Formula & Symmetry & experiment & Theory & E_f [eV per atom] \\
\hline
PbInS₂Cl & No. 11 & - & r²SCAN+rVV10 & -0.9 \\
Ta₅Ni₄As₄ & No. 87 & - & r2SCAN & -0.5 \\
CaGa₂Si₂ & No. 164 & - & r2SCAN & -0.3 \\
Mg₃NiRh₂In₃ & No. 189 & - & r2SCAN & -0.3 \\
Y₄In₂O & No. 11 & - & r2SCAN & -1.3 \\
CsK₂GaSb₂ & No. 72 & - & r²SCAN+rVV10 & -0.5 \\
La₂Y₃Ag₃ & No. 71 & - & r2SCAN & -0.2 \\
Fe₂Co₂Ni₃ & No. 12 & - & r2SCAN & -0.1 \\
C₇H₁₁NO₈Sr & No. 2 & - & r²SCAN+rVV10 & -0.9 \\
La₅Sc₄Pt₄ & No. 87 & - & r2SCAN & -0.8 \\
Sr₂NiNbO₆ & No. 12 & - & r²SCAN+U & -2.7 \\
RbAg(HF₂)₂ & No. 23 & - & r2SCAN & -1.9 \\
CaV₃O₆ & No. 137 & - & r²SCAN+U & -2.7 \\
Y₂Zn₃ & No. 63 & - & r2SCAN & -0.4 \\
Na₂TlPuBr₈ & No. 10 & - & r²SCAN+rVV10 & -1.4 \\
Ta₂Ru₃ & No. 139 & - & r2SCAN & -0.3 \\
SmErS₂Br₂ & No. 25 & - & r²SCAN+rVV10 & -2.3 \\
HfNbMoZn & No. 99 & - & r2SCAN & -0.2 \\
NaMnHfS4 & Cm & - & r2SCAN & -1.4 \\
(NH₄)₂CrO₄ & No. 12 & formation enthalpy = -276.9 kcal/mol (298 K) & r²SCAN+rVV10 & -1.0 \\
ZrNi₅P₂ & No. 71 & - & r2SCAN & -0.7 \\
Heusler ScAg₂In & - & - & r2SCAN & -0.3 \\
beta-NaLiSO₄ & No. 159 & - & r2SCAN & -2.0 \\
RbSn(SO4)2 & P-3 & - & r2SCAN & -1.6 \\